TlY2 (P6_3/mmc, hexagonal) by r2SCAN+rVV10 => current spin polarisation (positive for majority spin) 47 %, √⟨v_F²⟩ 2.88 10⁵ m/s, min. plasma freq. over all directions 2.22 eV, ρλ product 25.9 10⁻¹⁶ Ω m², ρλ along the best axis 20.0 10⁻¹⁶ Ω m², highest ρλ among the transport axes 30.3 10⁻¹⁶ Ω m²